Calculated properties

Task: estimate the r²SCAN result for the recoil ejection of Br from the surface of (110) surface of aluminum, initially bare, with 2.2 bromine atoms added per square nanometer (Br recoil perpendicular to and away from the surface, outermost site, 1 Br–Al surface bond, cell area 0.90 nm², 0 K) (remark: this method missed its lab check on differences between elements' cohesive energies).
Answer: frozen-geometry removal energy E$_{rem}$ of neutral Br 3.33 eV

Q: What does GGA-PBEsol give for non-polar orthorhombic (Pbcn) HfO2 with Al on 6.25% of the cation sites and Nb on 6.25% of the cation sites (clamped to the polar phase's (001) plane at -2% biaxial strain, in its own lowest orientation, one quasi-random Hf28Al2Nb2O64 cell) (remark: not checked against measurements)?
A: The relative energy (polar Pca2_1 film = 0) is -4.9 meV per formula unit.

Task: estimate the HSE06 ΔSCF on r2SCAN+rVV10 geometries result for an O atom (in a molecule with no bond to the surface; bonded to B and C; accepting an H bond from O; one of 3 alike) of intact adsorbed B(OEt)3 on silanol-terminated SiO$_2$ (α-cristobalite, (101) face) with 4.9 single ≡Si–OH sites per nm² (surface coverage 0.61 nm⁻²) (remark: its lab check passed, but had no case like this).
Answer: O 1s binding energy (referenced to the vacuum level of the adsorbate-free surface, calibrated to one measured line) 538.80 eV and ΔBE(O 1s) vs. the substrate peak 0.85 eV

Q: What does GGA-PBEsol give for the band of the torsion of OH bonded to Mo (mixed with the bend of OH bonded to two Al; antisymmetric Al-O stretch of OH bonded to two Al; one mode per cell) at the reacting site after the step O-MoF5* + H2O → O-MoF4(OH)* + HF (earlier: MoF6 binds at O-H and loses F as HF) on hydroxylated α-Al$_2$O$_3$(0001) with a bridging OH density of 15.3 nm⁻² (simulation cell of 1.4 nm²) (remark: not checked against measurements; the product may have lower forms; less sure, as it couples to atoms that were held; rough, from few k-points)?
A: The absolute IR intensity A per cell (E ∥ surface, both directions summed) is 64 km/mol.

Task: estimate the r2SCAN+rVV10 with PBEsol's Born charges and ε∞ result for halite-structure MgO with 2 Ti plus 4 Li on the Mg sublattice, 16 formula units per cell (lowest-energy configuration located, stress-free, space-group symmetry C2/m, a$_{pc}$ ≤ b$_{pc}$ ≤ c$_{pc}$, clamped single domain at 0 K) (remark: not checked against measurements; r2SCAN+rVV10 misses the rise in permittivity seen in real (Be,Mg)O films).
Answer: ε$_r$ along c between E = −1 and +1 MV/cm 15.1, P$_c$(E$_c$ = 1 MV/cm) − P$_c$(0) for a field along c 1.24 μC/cm² and c-axis energy storage density (ESD) at 1 MV/cm 0.62 J/cm³

Q: What does r2SCAN on r2SCAN+rVV10 geometries give for 180° domain wall on (010) in ferroelectric orthorhombic Pca2_1 Hf$_{0.5}$Zr$_{0.5}$O$_2$ with Si substituted for Hf at the wall (tetragonal pattern retained, polar layers in registry, alternating cation planes along c, -1% biaxial strain perpendicular to the polar axis, charge state 0, defect at fractional (0, 0, 0) of the non-polar parent, 53 Å² of wall area per defect, wall motion with oxygen remaining inside its cation tetrahedron) (remark: not checked against measurements; the wall slides freely from some places; an upper bound)?
A: The overall energy barrier for the domain wall to pass the defect, easier direction is 1.042 eV and the overall energy barrier for the domain wall to pass the defect, harder direction is 1.042 eV.

Q: What does HSE06 (partly with r2SCAN force constants) + T-matrix and Boltzmann transport give for an arsenic interstitial in beta-Ga$_2$O$_3$ in C2/m (defect charge +5, excluding free-carrier scattering, n$_{def}$ = 1×10²⁰ cm⁻³, cell with b < c < a) (remark: the same calculation in r2SCAN missed its lab check on dopants that give free carriers; the defect's scattering is probably a little low)?
A: The lattice thermal conductivity along the a axis at 300 K is 8.25 W m⁻¹ K⁻¹, the lattice thermal conductivity along the b axis at 300 K is 11.4 W m⁻¹ K⁻¹ and the lattice thermal conductivity κ$_L$ along c* at 300 K is 10.7 W m⁻¹ K⁻¹.

Q: What does LAK on r2SCAN geometries give for an H atom (neighbours Ga at 1.63 Å (which has 3 O), Zn at 1.88 Å (3 O); nearest O at 2.82 and 2.92 Å) at an O vacancy holding one H (charge -1; as H on metal; the missing O was bonded to 1 Ga and 2 Zn; nearest metals Ga at 1.7 Å, Zn at 2.0 Å, Zn at 2.3 Å, Zn at 2.8 Å and Ga at 3.6 Å) in amorphous Ga-Zn-O with Ga:Zn = 1:1 (remark: such values missed their lab check, which had only other elements; a learned potential made the glass; it may ionize in a larger cell; metals trap two of the electrons)?
A: The ²H QCC (C_Q) is 0.070 MHz and the quadrupolar asymmetry parameter η$_Q$ is 0.29.

Q: What does ωB97M(2) with measured sublimation enthalpies give for the reaction Rh(EtCp)(chd)(g) + 69/4 O2(g) → Rh(s) + 13 CO2(g) + 17/2 H2O(g) (chd: 1,3-cyclohexadiene) (remark: the same calculation in ωB97M-V missed its lab check)?
A: The enthalpy change of the reaction at 298 K is -74.55 eV.

Task: estimate the ωB97M-V/SMD//B3LYP-D4 result for the intermediate in the aqueous cleavage of the Si-H bond of SiH(SiH3)2-H (a cluster model of silicon) by F⁻ (no further explicit waters, etchant at 1 mol/L, associative path; at this point: adduct).
Answer: Si–H(leaving group) Wiberg bond index 0.89, intrinsic atomic orbital partial charge on the central silicon atom 0.59 e, IAO atomic charge on the departing H atom -0.19 e and Wiberg bond index of the newly formed Si–F bond 0.34

Task: estimate the GGA-PBEsol result for perovskite-structured RbNbO$_3$ (stress-free, space group Amm2, pseudocubic axes a ≤ b ≤ c, single domain at 0 K and fixed strain) (remark: the same calculation in r2SCAN+rVV10 missed its lab check; the perovskite cell is probably only metastable; a very soft mode makes the permittivity uncertain along one axis; the soft mode is very sensitive to the pseudopotentials; the cell is polar, so this may be a frozen ferroelectric's response; one mode may be slightly unstable).
Answer: minimum eigenvalue of the total (electronic + ionic) dielectric tensor 14.4, median eigenvalue of the static permittivity tensor ε$_s$ 20.8 and static dielectric constant κ along the highest-permittivity principal axis 1300

Q: What does r2SCAN+rVV10//rev-vdW-DF2 give for the reaction OH* → H* + O* on Si-terminated tetragonal WSi2(112) precovered with 14.5 O per nm² (1.24 nm² cell) (remark: not checked against measurements; the surface itself rearranges; the layer rearranges into a higher form than its reference, and a lower one may exist; the layer rearranges into a lower form than its reference; the layer has a lower arrangement that the search missed; may include a further rebuilding of the surface)?
A: The Δ$_r$E for separately adsorbed species is -0.23 eV.

Task: estimate the HISS result for a complex of magnesium on the hafnium site and an oxygen vacancy in monoclinic HfO$_2$ (O sublattice position coordinated by 4 Hf atoms, mean separation 2.20 Å, total spin magnetization 1 μB (charge state -1), 0 μB (charge state -2), metastable state of the -1 defect).
Answer: configuration-coordinate difference ΔQ between the q = -1 and q = -2 equilibrium geometries 2.90 amu^½ Å and largest shift in atomic position between the relaxed -1 and -2 charge states 0.11 Å

Task: estimate the G0W0@ωB97X-D3(BJ)//ωB97X-D3(BJ) result for gaseous AsH2(hmds) (name: (bis(trimethylsilyl)amino)arsine) (remark: not checked against measurements).
Answer: binding energy of occupied level 15, counted from the highest, with levels of like energy grouped 21.9 eV, binding energy of occupied level 16, counted from the highest, with levels of like energy grouped 22.8 eV and binding energy of occupied level 17, counted from the highest, with levels of like energy grouped 25.5 eV

Task: estimate the DD-r2SCAN result for P on Al's site in wurtzite AlN in P63mc (net spin 0 μB at charge +2 and 1 μB at charge +1) (remark: one charge is never the lowest (negative U); such values missed their lab check).
Answer: ΔE$_{rel}$ at q = +2, initial geometry q = +1 2.06 eV, Huang–Rhys factor in charge state +2, starting from the geometry of charge state +1 30, effective phonon energy ħΩ in charge state +2, along the +2/+1 configuration coordinate 66 meV, effective phonon energy ħΩ in charge state +1, along the +2/+1 configuration coordinate 61 meV and spectral width of the emission at T = 0 K (h⁺ capture, initial q = +1) 0.87 eV

Q: What does r²SCAN give for diffusion of the interstitial O along the coincidence interface of tetragonal WSi2(110) with Ti-terminated TiN(111) (matched at 4:9 surface cells, rotated by 0.2°, TiN strained by 1.2% and 0.4%) (remark: this method missed its lab check; an idealized interface)?
A: The segregation energy referenced to the identical defect in bulk WSi$_2$ (negative values favor segregation) is -4.03 eV.